DFT results

## amorphous In-Ga-Zn-O (In:Ga:Zn = 2:3:1), Ga atom (neighbours O at 1.84, 1.87 and 1.94 Å; H at 1.61 Å; nearest metal Ga at 2.96 Å; 1.61 Å from the defect) at an O vacancy holding one H (charge +1; as H on metal; the missing O was bonded to 1 In and 2 Ga; nearest metals Ga at 1.7 Å, In at 2.0 Å, Ga at 2.8 Å, Ga at 2.9 Å and Ga at 3.3 Å)
r2SCAN meta-GGA results
remark: such values missed their lab check; a learned potential made the glass; the sign means little, as η is near 1
C_Q(⁷¹Ga): -14.6 MHz
η_Q: 0.98

## diamond cubic silicon (space group No. 227), migration of the Co interstitial, path: the lowest for long-range travel, charge +1
HSE06 hybrid DFT results
migration barrier E_m: 0.70 eV

## reaction tmm* → CH2C(CH)CH2* + H* on Ru(10-11), tmm: trimethylenemethane
rev-vdW-DF2 results
remark: this method missed its lab check
activation energy (E_a) relative to the adsorbed reactant state: 0.47 eV

## gaseous InH2(NHtBu), name: (tert-butylamido)dihydridoindium
ωB97M-V without VV10//ωB97X-D3(BJ) results
remark: not checked against measurements
mean electronic polarisability at zero frequency: 14.8 Å^3

## Zr-doped SrTiO3 perovskite (1 Zr replacing Ti per 4 f.u.), (111) layer biaxially strained by 0%, P1 space group
r²SCAN+rVV10 results
remark: not checked against measurements; for one orientation of the dopants
average distance from Sr to its bonded neighbors: 2.735 Å
min. Sr bond length: 2.541 Å
Sr-site ECoN: 10.6
maximum strontium offset with respect to its site in the ideal structure: 0.12 Å
average distance from Zr to its bonded neighbors: 2.069 Å
min. Zr bond length: 2.056 Å

## amorphous In-Ga-Zn-O (In:Ga:Zn = 5:1:3), In atom (bonded to 6 O; 2.71 Å from the defect) at interstitial H (charge +1; as a hydroxyl; nearest metals In at 2.5 Å, In at 2.6 Å, In at 2.7 Å, In at 2.7 Å and In at 3.0 Å)
r2SCAN meta-GGA results
remark: such values missed their lab check, which had only other elements; a learned potential made the glass
¹¹⁵In quadrupolar coupling constant C_Q: -270 MHz
η_Q: 0.35

## gas-phase diatomic CrI dissociating to Cr + I
r²SCAN-D4//ωB97X-D3(BJ) results
remark: not checked against measurements; includes a large, rough spin-orbit shift
bond dissociation energy at 0 K: 2.60 eV

## Cu (space group Fm-3m), adsorbed atomic N on the (100) surface, unreconstructed, with the step along [011], on the vicinal (9 -1 1) surface with terraces 11.4 Å wide, one N per 7.6 Å of step, with N in the terrace's middle, bonded to 4 Cu of the terrace and 1 Cu beneath the surface
DFT (PBEsol) results
remark: converged only to about 0.04 eV
work-function shift Δφ with respect to the clean surface: 0.13 eV